Simulation summary

compound & case & theory & remark & oxygen K-edge photoabsorption onset (defined by σ reaching 0.25 Mb) [eV] & centroid energy of the O K-edge absorption spectrum between 528 and 548 eV [eV] & location of the 1st of 2 maxima in the O K-edge absorption cross-section [eV] & energy of the 2nd of 2 peaks in the O K-edge XANES [eV] \\
\hline
InGaZnO$_4$ in the amorphous phase & O atom (neighbours Ga at 1.86 Å (which has 5 O), Zn at 1.97 Å (4 O), Zn at 2.14 Å (5 O), In at 2.20 Å (5 O)), quenched sample no. 6, free of defects, convolved with a 1 eV broadening function, energies calibrated on the observed peak of ZnO & r2SCAN with half a core hole & such values missed their lab check; a learned potential made the glass & 532.37 & 538.96 & 535.2 & 537.5 \\